Computed values

* clean (-111) face of ZrO2 in the monoclinic phase, C atom (bonded to 2 H, C and Al; C-C 1.54 Å, C-Al 2.00 Å) of intact adsorbed AlEt3, coverage 0.75 per nm²: r²SCAN+rVV10 min. C-H bond distance 1.10 Å, longest C–H bond 1.11 Å, height h above the top non-H atom of the adsorbate-free slab 2.0 Å
* bare (110)-oriented tungsten surface, C atom (bonded to 3 H and N; C-N 1.44 Å; one of 4 alike) of intact adsorbed Sn(NMe2)4, coverage 0.88 per nm²: r²SCAN+rVV10 (remark: at best metastable, as a reacted form is lower) min. C-H bond distance 1.09 Å, longest C–H bond 1.11 Å, height h above the top non-H atom of the adsorbate-free slab 3.7 Å
* TiN(111), with a full layer of NH in the places of the next N, C atom (in C4H13N2Si; bonded to 3 H and N; one of 4 alike) of the adsorbed product of the step N-H* + SiH(NMe2)3 → N-SiH(NMe2)2* + HNMe2, coverage 1.08 per nm²: r²SCAN+rVV10 (remark: an idealized termination; the product may have lower forms) min. C-H bond distance 1.09 Å, longest C–H bond 1.10 Å, C-N bond distance 1.45 Å, height h above the top non-H atom of the adsorbate-free slab 3.2 Å
* bare (110)-oriented molybdenum surface, C atom (in C8H20N2Si; bonded to 3 H and C; 4.0 Å above the adsorbate-free surface's top heavy atom; one of 2 alike) of reacted SiH2(NEt2)2 (split into C8H21N2Si (on Mo) and H (on Mo)), coverage 0.65 per nm²: r²SCAN+rVV10 (remark: other products may be lower) min. C-H bond distance 1.09 Å, longest C–H bond 1.10 Å, bonded C–C distance 1.52 Å
* (2×2)-O_hcp/Ru(0001) at θ_O = 0.25, C atom (bonded to 3 H and Zn; one of 2 alike) of intact adsorbed ZnMe2, coverage 0.99 per nm²: r²SCAN+rVV10 (remark: at best metastable, as a reacted form is lower) min. C-H bond distance 1.09 Å, longest C–H bond 1.12 Å, C-Zn bond distance 1.95 Å, height h above the top non-H atom of the adsorbate-free slab 1.8 Å
* bare Si(100) slab with p(2×2) dimer buckling, C atom (bonded to 2 H, N and C; one of 4 alike) of intact adsorbed SiH2(NEt2)2, coverage 0.42 per nm²: r²SCAN+rVV10 (remark: partly dissociated, with a bond stretched by over 18%; at best metastable, as a reacted form is lower) min. C-H bond distance 1.09 Å, longest C–H bond 1.10 Å, C-N bond distance 1.49 Å, bonded C–C distance 1.52 Å, height h above the top non-H atom of the adsorbate-free slab 1.3 Å
* hydroxylated m-HfO2(-111) with 2.3 terminal OH, 2.3 bridging OH and 2.3 H2O per nm², C atom (in C8H25N4Sn; bonded to 3 H and N; C-N 1.45 Å; one of 6 alike) of reacted Sn(NMe2)4 (turned into C8H25N4Sn (with H from the slab, on Hf and O)), coverage 0.76 per nm²: r²SCAN+rVV10 (remark: other products may be lower) min. C-H bond distance 1.09 Å, longest C–H bond 1.10 Å, height h above the top non-H atom of the adsorbate-free slab 2.2 Å
* bare Cu(111), C atom (in C4H10AlO; bonded to 3 H and C; one of 2 alike) of the adsorbed product of the step AlMe2(OiPr) → AlMe(OiPr)* + Me*, coverage 1.14 per nm²: r²SCAN+rVV10 (remark: the product may have lower forms) min. C-H bond distance 1.09 Å, longest C–H bond 1.10 Å, bonded C–C distance 1.51 Å, height h above the top non-H atom of the adsorbate-free slab 3.4 Å